First-principles data

HSE06 on r²SCAN geometries predicts that an In atom (bonded to 6 O; 2.89 Å from the defect) at interstitial H (charge +1; as a hydroxyl; nearest metals Ga at 2.4 Å, Zn at 2.5 Å, Zn at 2.6 Å, In at 2.9 Å and Zn at 2.9 Å) in amorphous InGaZnO4 (cooled at 270 K/ps) (remark: such values missed their lab check, which had only other elements; a learned potential made the glass; includes a lasting rearrangement of the glass) has a quadrupole coupling C_Q of ¹¹⁵In of 261 MHz.